Calculated properties

When an N atom (in C7H11NZr; bonded to 2 C and Zr, and to Hf of the surface) of the adsorbed product of the step O-H* + O-Zr(C5H5)(NMe2)2* → (O)2Zr(C5H5)(NMe2)* + HNMe2 (earlier: ZrCp(NMe2)3 binds at O-H and loses NMe2 as HNMe2) on hydroxylated (-111) surface of monoclinic HfO2 with 2.3 terminal and 2.3 bridging OH groups per nm² (coverage = 0.76/nm2) is calculated with PBEsol ΔSCF on r2SCAN+rVV10 geometries (remark: its lab check passed, but had no case like this; the product may have lower forms), the core-level N 1s binding energy (from the vacuum level of the adsorbate-free surface, calibrated to one measured line) is 403.18 eV.

We ran r²SCAN on ZnO (P63mc) with V on 2.78% of the Zn sites (1.2×10²¹ cm⁻³) (periodic array of neutral dopants, at the undoped r2SCAN lattice) (remark: the same calculation in HSE06 missed its lab check) and found that its change from spin-orbit coupling in the optical effective mass (undoped host with as many electrons in rigid bands) is 0.0 %.

When vanadium at the Al position in α-aluminum oxide (R-3c, no. 167) (charge +1, spin 1/2, about C1 symmetry, nucleus: Al with 6 O at 1.84 to 1.98 Å, 3.55 Å from the atom with the most spin) is calculated with HSE, the quadrupole coupling eQVzz/h of ²⁷Al is 2.50 MHz, the field-gradient asymmetry η is 0.17, the net spin on the atom (in its Voronoi cell) is 0.003 electrons, the net s spin on the atom (in its PAW sphere) is 0.001 electrons, the net p spin on the atom (in its PAW sphere) is 0.001 electrons and the net d spin on the atom (in its PAW sphere) is 0.001 electrons.

We ran r2SCAN on r2SCAN+rVV10 geometries on a C atom (in CH3Ga; bonded to 3 H and Ga) of the adsorbed product of the step O-H* + O-GaMe2* → (O)2GaMe* + CH4 (earlier: GaMe3 binds at O-H and loses Me as CH4) on hydroxyl-covered wurtzite-type ZnO(0001) bearing 5.6 bridge-bonded OH groups per square nanometer (coverage = 0.92/nm2) (remark: the slab has an unscreened polarization field; the product may have lower forms) and found that its Bader charge of C (ground state) is -0.42 e, its Bader charge of C (with the core hole, counting its charge) is -1.20 e and its adsorbate's gain of Bader electrons with the core hole (which overstates the charge transfer) is 0.26.

We ran RPBE//rev-vdW-DF2 on the reaction Ru(EtCp)(dmpd)* → Ru(EtCp)* + dmpd* on Ru(10-15) precovered with 5.9 CO per nm² (1.69 nm² cell, dmpd: 2,4-dimethylpentadienyl) (remark: the barrier may be too high, as the path starts above the reactants' lowest state; only an estimate, as no saddle converged; the reactant is unbound in this method, so this means little; the top lies below the separated reactants or products) and found that its activation barrier from the adsorbed reactant is -0.12 eV.

We ran r²SCAN on Y at the Σ7 (321)[-111] symmetric tilt grain boundary in bcc Mo (solute coverage of one atom per 0.93 nm²) (remark: only its sign was checked against measurements) and found that its Rice-Wang change in the work of separation per solute atom (negative if embrittling) (solute left where the cleavage finds it) is -0.81 eV and its change in the work of separation per area (solute left where the cleavage finds it) is -0.14 J/m².

We ran DD-PBE0 on HSE06 geometries on Mo at the Al position in aluminum nitride (charge -1, spin 2, about C1 symmetry, nucleus: N with 3 Al at 1.82 to 1.84 Å and 1 Mo at 2.18 Å, 2.18 Å from the atom with the most spin) and found that its isotropic ¹⁴N hyperfine coupling a is 1.32 MHz, its axial ¹⁴N hyperfine coupling b (A∥ = a + 2b) is -0.41 MHz and its net spin on the atom (in its Voronoi cell) is 0.144 electrons.

When the reaction Si2Cl6* → 2 SiCl3* on Ni/Si-terminated NiSi(111) precovered with 1.9 dmap per nm² (1.54 nm² cell, dmap: 1-dimethylamino-2-propoxide) is calculated with optB88-vdW//rev-vdW-DF2 (remark: the same calculation in rev-vdW-DF2 missed its lab check on clean surfaces' barriers; the layer has a lower arrangement that the search missed; only an estimate, as no saddle converged; the clean surface's cell may differ in width; the clean surface's value is doubtful), the energy of the transition state less that on the clean surface, both relative to the gas is 0.35 eV.

We ran r²SCAN on polar orthorhombic (Pca21) ZrO2 with Y on 6.25% of the cation sites and W on 3.12% of the cation sites (stress-free, one quasi-random Zr29Y2WO64 cell, uniform polarization reversal with the polar and spacer layers swapping roles) (remark: the same calculation in r2SCAN+rVV10 missed its lab check; real films switch at far lower fields) and found that its intrinsic coercive field from the path's steepest slope (forward) is 7.1 MV/cm and its intrinsic coercive field from the path's steepest slope (backward) is 7.8 MV/cm.

When Au on Si's site next to Se on Si's site in diamond cubic Si (Fd-3m) (net spin 2 μB at charge +1 and 1 μB at charge 0) is calculated with DD-r2SCAN (remark: the spin is unsure; from an extrapolated curve; such barriers missed their lab check, and real ones can be far lower), the classical capture barrier from the configuration-coordinate curves (electron capture at charge +1) is 0.45 eV and the classical capture barrier from the configuration-coordinate curves (hole capture at charge 0) is 0.22 eV.

We ran r2SCAN+rVV10 with HSE06 band edges on the Ta interstitial in cristobalite-like germanium diselenide (I-42d, no. 122) (best-case growth conditions for incorporation, μ_Ta = -1.97 eV with the elemental standard state as zero) (remark: a lower state may be missing; the defect may not keep this charge in a larger cell; not checked against measurements) and found that its formation energy with Fermi level at valence band top (charge -4) is 11.36 eV.

When the reaction Ir(Me-amd)(CO)2* → Ir(Me-amd)(CO)* + CO* on Ir(111) precovered with 1.9 Me-amd per nm² (1.61 nm² cell, Me-amd: N,N'-dimethylacetamidinate) is calculated with RPBE//rev-vdW-DF2, the energy of the transition state relative to the gas-phase reactant is 0.45 eV and the energy of the transition state less that on the clean surface, both relative to the gas is 1.09 eV.

We ran ωB97X-D3(BJ) on the gas-phase reaction of RhH(CO)3 with PH3 giving the oxidative-addition product RhH2(PH2)(CO)3 and found that its activation entropy at 298 K and 1 bar (from separated reactants, singlet path) is -148.2 J/(mol K) and its zero-point contribution to the activation enthalpy (from separated reactants, singlet path) is 4.7 kJ/mol.

When the homogeneous gas-phase protolytic reaction between ScHBr2 and H2 producing ScH2Br and HBr is calculated with PW6B95-D3(BJ)//ωB97X-D3(BJ) (remark: the same calculation in ωB97M-V missed its lab check on transition metals' reaction enthalpies), the reaction enthalpy at 298 K is 220.3 kJ/mol.

We ran HSE on C on N's site next to Mg on Si's site in β-Si3N4 (P63/m) (in its lowest form at each charge) (remark: the pair may not be bound; the supercell may bias an open shell's anisotropy; its two charges lie on unlike sites or axes; not checked against measurements) and found that its transition level above the valence band top at a hydrostatic volume change of -1.5% (-1/-2) is 2.827 eV, its transition level above the valence band top at a hydrostatic volume change of +1.5% (-1/-2) is 2.639 eV, its transition level above the valence band top at -2% biaxial strain in the (001) plane (-1/-2) is 2.559 eV, its transition level above the valence band top at +2% biaxial strain in the (001) plane (-1/-2) is 2.976 eV, its transition level above the valence band top at -1% strain under uniaxial stress along [100] in the most favourable orientation (-1/-2) is 2.711 eV and its transition level above the valence band top at +1% strain under uniaxial stress along [100] in the most favourable orientation (-1/-2) is 2.760 eV.

When substitutional S at a top-layer Sc site of the Sc-terminated ScSi(010) surface (b > a > c, S off-site after relaxation) is calculated with BEEF-vdW on rescaled rev-vdW-DF2 geometries (remark: the same calculation in rev-vdW-DF2 missed its lab check on pure metals; metastable, as the impurity lies over 1 eV lower away from the site), the substitution energy (S taken from gaseous H2S minus H2, Sc returned to solid Sc) is 1.16 eV and the segregation energy (from the like site 4.8 Å deep, negative if this site is favored) is -1.25 eV.

We ran r²SCAN on interstitial Au in amorphous Si3N4 (q = +1, ensemble mean over amorphous models, lowest-energy site in each) (remark: a learned potential made the glass; the guest binds to a flaw of the glass in some cells) and found that its Bader charge of Au is 0.29 e and its net spin moment is 0.0 μB.

When a Hf atom (in C6H16HfN2; bonded to 2 N, and to 4 O of the surface) of the adsorbed product of the step O-H* + O-Hf(NEtMe)3* → (O)2Hf(NEtMe)2* + HNEtMe (earlier: Hf(NEtMe)4 binds at O-H and loses NEtMe as HNEtMe) on hydroxylated monoclinic ZrO2(-111) surface (4.5 bridging OH/nm²) (coverage = 0.75/nm2) is calculated with r2SCAN ΔSCF on r2SCAN+rVV10 geometries (remark: not checked against measurements; the product may have lower forms; less sure for a transition metal in a compound), the core-level Hf 4f7/2 binding-energy shift (relative to Hf bonded to 4 N in gaseous Hf(NEtMe)4) is -0.21 eV, the initial-state part of the Hf 4f7/2 shift (relative to Hf bonded to 4 N in gaseous Hf(NEtMe)4) is 0.62 eV and the final-state (screening) part of the Hf 4f7/2 shift (relative to Hf bonded to 4 N in gaseous Hf(NEtMe)4) is -0.83 eV.

When the added Zr atom (originally bonded to 6 F) carrying 4 OCH3 (the surface has 4 F fewer) on β-ZrF4(100) with one added ZrF4 unit (1.54 nm² cell) is calculated with r2SCAN+rVV10, the Bader charge of the Zr atom is 2.65 e, the total Bader charge of the ligands is -2.29 e, the outward displacement of the Zr atom is 0.05 Å, the length of the Zr atom's shortest bond to the surface is 2.20 Å and the number of the Zr atom's remaining bonds to the surface is 2.

We ran RPBE//r2SCAN+rVV10 on the etch step (*O)3Si(OH) + H2O(g) + H2O(g) → (*O)2Si(OH)2 + *OH + H2O(g) (H2O breaking the Si-O back bond, with a second H2O as the proton's relay) on α-SiO2 (cristobalite) (101) functionalized with 4.9 NH2 groups per nm² (supercell cross-section 1.63 nm²) (remark: not checked against measurements; a better way to the gas may need less; the surface is metastable, as it has a lower form) and found that its desorption energy of the gaseous product is 0.00 eV.

When an O atom (bonded to 2 In and 2 Ga at 1.93 to 2.32 Å) (the higher in coupling of 2 such) in indium gallium oxide (amorphous, 1 In per 2 Ga) (no defects, quench #4) is calculated with r²SCAN (remark: such values missed their lab check; a learned potential made the glass), the quadrupole coupling C_Q of ¹⁷O is 2.45 MHz and the field-gradient asymmetry η is 0.68.

When the band of the bend of CH bonded to two C and three W (mixed with the bend of CH bonded to two C and W; the highest in wavenumber of 3 such; one mode per cell) at the reacting site after the step RuCp2 → Ru(C5H5)* + C5H5* on adsorbate-free W(110) (supercell cross-section 1.1 nm²) is calculated with rev-vdW-DF2 (remark: such values missed their lab check in r2SCAN+rVV10; the product may have lower forms), the harmonic wavenumber is 1165 cm-1.

When an O atom (bonded to 2 Ga and 1 Zn; 2.76 Å from the defect) at an O vacancy with one H 2.8 Å away (charge -1; as H on metal; the missing O was bonded to 3 Ga; the metals nearest to the vacant site are Ga at 1.5 Å, Ga at 1.6 Å, Ga at 2.3 Å, Ga at 2.9 Å and Ga at 3.1 Å) in gallium zinc oxide (amorphous, 5 Ga per 1 Zn) is calculated with r²SCAN (remark: such values missed their lab check; a learned potential made the glass; metals trap two of the electrons), the quadrupole coupling C_Q of ¹⁷O is 5.79 MHz and the field-gradient asymmetry η is 0.21.

We ran r²SCAN on Cl on Se's site next to N on Se's site in 2H-WSe2 (P63/mmc) (2H polytype, at the measured lattice, charge 0, C3v symmetry, atom: the defect's N, with 3 W as neighbours) and found that its on-site force constant (stiffest axis, with all other atoms held) is 18.9 eV/Å², its on-site force constant (middle axis, with all other atoms held) is 18.6 eV/Å² and its on-site force constant (softest axis, with all other atoms held) is 15.7 eV/Å².